Computed values

Q: What does DD-PBE0 on HSE06 geometries give for an Ir-on-Si substitution (Ir(Si)) in 4H-SiC (space group P63mc, No. 186) (4H polytype, charge -2, spin 3/2, on the hexagonal site of Si, about C3v symmetry, nucleus: Si with 4 C at 1.83 to 1.90 Å, 3.09 Å from the atom with the most spin, mean of 3 alike) (remark: the isotropic part lacks core polarization)?
A: The isotropic ²⁹Si hyperfine coupling a is -9.22 MHz and the axial ²⁹Si hyperfine coupling b (A∥ = a + 2b) is -0.37 MHz.

Task: estimate the r2SCAN on HSE06 geometries result for Bi on Si's site next to S on Si's site in diamond cubic Si (space group Fd-3m) (charge 0, spin 1/2, about Cs symmetry, nucleus: Si with 4 Si at 2.34 to 2.36 Å, 5.82 Å from the atom with the most spin, mean of 2 alike) (remark: probably depends on the cell's size; the isotropic part lacks core polarization).
Answer: isotropic ²⁹Si hyperfine coupling a -18.5 MHz and axial ²⁹Si hyperfine coupling b (A∥ = a + 2b) -0.48 MHz